ordered Ge$_{0.3125}$Si$_{0.6875}$ (space group Pm), neutral silicon antisite on the germanium site (Si$_\text{Ge}$) (site 2 of 5), 32-atom cell | GGA-PBE | average outward movement of the atoms coordinating the defect site -0.038 angstrom | maximum host-atom displacement 0.047 angstrom
galena (PbS) (space group Fm-3m), neutral Pb vacancy, 32-atom cell | r²SCAN | average outward movement of the atoms coordinating the defect site 0.064 angstrom | maximum host-atom displacement 0.079 angstrom
HfNbCN (space group P4/mmm), neutral nitrogen monovacancy (V$_\text{N}$), 32-atom cell | GGA-PBE | average outward movement of the atoms coordinating the defect site 0.035 angstrom | maximum host-atom displacement 0.051 angstrom
ordered Mg$_{0.375}$Zn$_{0.625}$S (space group Pm), neutral sulfur monovacancy (V$_\text{S}$) (site 6 of 8), 32-atom cell | r²SCAN | average outward movement of the atoms coordinating the defect site -0.164 angstrom | maximum host-atom displacement 0.626 angstrom
CuAl7 (space group Cmmm), neutral Cu-on-Al antisite (next to 11 Al and 1 Cu), 32-atom cell | GGA-PBE | average outward movement of the atoms coordinating the defect site -0.050 angstrom | maximum host-atom displacement 0.155 angstrom
LiGaTe2 (space group R3m), neutral Te vacancy (next to 3 Ga and 1 Li), 28-atom cell | GGA-PBEsol | average outward movement of the atoms coordinating the defect site -0.065 angstrom | maximum host-atom displacement 0.158 angstrom
Ta$_2$NbN$_3$ (space group P$\bar{6}$), neutral tantalum antisite on the niobium site (Ta$_\text{Nb}$), 36-atom cell | DFT-LDA | average outward movement of the atoms coordinating the defect site -0.008 angstrom | maximum host-atom displacement 0.008 angstrom
ordered Cd$_{0.5}$Zn$_{0.5}$S$_{0.5}$Se$_{0.5}$ (space group P3m1), neutral selenium antisite on the sulfur site (Se$_\text{S}$) (next to 4 Zn), 32-atom cell | GGA-PBE | average outward movement of the atoms coordinating the defect site 0.078 angstrom | maximum host-atom displacement 0.092 angstrom
ordered Si$_{0.5}$Ge$_{0.5}$ (space group R$\bar{3}$m), neutral germanium monovacancy (V$_\text{Ge}$), 64-atom cell | GGA-PBEsol | average outward movement of the atoms coordinating the defect site -0.380 angstrom | maximum host-atom displacement 0.461 angstrom
ordered Mg$_{0.5}$Zn$_{0.5}$GeO$_3$ (space group R3), neutral magnesium antisite on the germanium site (Mg$_\text{Ge}$) (site 2 of 2), 40-atom cell | GGA-PBE | average outward movement of the atoms coordinating the defect site 0.122 angstrom | maximum host-atom displacement 0.252 angstrom
CaS (space group R$\bar{3}$m), neutral calcium monovacancy (V$_\text{Ca}$), under +1.2% of biaxial strain in the (111) plane, 32-atom cell | GGA-PBE | average outward movement of the atoms coordinating the defect site 0.094 angstrom | maximum host-atom displacement 0.094 angstrom
ordered W$_{0.75}$Mo$_{0.25}$S$_{0.25}$Se$_{1.75}$ (space group P3m1), neutral selenium monovacancy (V$_\text{Se}$) (site 2 of 7), 36-atom cell | r²SCAN+D3(BJ) | average outward movement of the atoms coordinating the defect site -0.088 angstrom | maximum host-atom displacement 0.097 angstrom
ZrRuP (space group P31m), neutral phosphorus monovacancy (V$_\text{P}$) (next to 6 Ru and 3 Zr), 27-atom cell | r²SCAN | average outward movement of the atoms coordinating the defect site -0.036 angstrom | maximum host-atom displacement 0.471 angstrom
TaSbO$_5$ (space group Pm), neutral oxygen monovacancy (V$_\text{O}$) (next to 2 Sb and 1 Ta), 28-atom cell | DFT-LDA | average outward movement of the atoms coordinating the defect site -0.007 angstrom | maximum host-atom displacement 0.243 angstrom
TaWMoRu (space group F-43m), neutral Ta vacancy, 32-atom cell | GGA-PBEsol | average outward movement of the atoms coordinating the defect site -0.027 angstrom | maximum host-atom displacement 0.065 angstrom
SiGe$_2$N$_4$ (space group P2$_1$/m), neutral silicon antisite on the germanium site (Si$_\text{Ge}$) (site 2 of 2), 28-atom cell | GGA-PBEsol | average outward movement of the atoms coordinating the defect site -0.083 angstrom | maximum host-atom displacement 0.090 angstrom
Be$_3$CS (space group P3m1), neutral beryllium monovacancy (V$_\text{Be}$) (6-fold site), under -1.2% of biaxial strain in the (0001) plane (on the ordered crystal's own axes), 35-atom cell | PBE+D3(BJ) | average outward movement of the atoms coordinating the defect site -0.061 angstrom | maximum host-atom displacement 1.267 angstrom
ordered LiTa$_{0.5}$Nb$_{0.5}$O$_3$ (space group R3), neutral niobium monovacancy (V$_\text{Nb}$), 40-atom cell | GGA-PBE | average outward movement of the atoms coordinating the defect site 0.287 angstrom | maximum host-atom displacement 0.789 angstrom
HfGe2 (space group Cmcm), neutral Hf vacancy, 30-atom cell | GGA-PBEsol | average outward movement of the atoms coordinating the defect site -0.105 angstrom | maximum host-atom displacement 0.198 angstrom
In$_2$AlP$_3$ (space group P3m1), neutral phosphorus monovacancy (V$_\text{P}$) (next to 3 Al and 1 In), 24-atom cell | GGA-PBE | average outward movement of the atoms coordinating the defect site -0.088 angstrom | maximum host-atom displacement 0.744 angstrom
Ga$_2$AlP$_3$ (space group P3m1), neutral phosphorus antisite on the aluminum site (P$_\text{Al}$), 54-atom cell | GGA-PBE | average outward movement of the atoms coordinating the defect site 0.036 angstrom | maximum host-atom displacement 0.068 angstrom
CaMg$_{14}$Mn (space group Amm2), neutral magnesium monovacancy (V$_\text{Mg}$) (site 6 of 7), 32-atom cell | GGA-PBEsol | average outward movement of the atoms coordinating the defect site -0.026 angstrom | maximum host-atom displacement 0.313 angstrom
Sn3S2Se (space group P-3m1), neutral S-on-Se antisite, 24-atom cell | GGA-PBEsol | average outward movement of the atoms coordinating the defect site -0.050 angstrom | maximum host-atom displacement 0.051 angstrom
ordered W$_{0.25}$Mo$_{0.75}$N (space group P$\bar{3}$m1), neutral tungsten monovacancy (V$_\text{W}$), 32-atom cell | GGA-PBE | average outward movement of the atoms coordinating the defect site 0.003 angstrom | maximum host-atom displacement 0.107 angstrom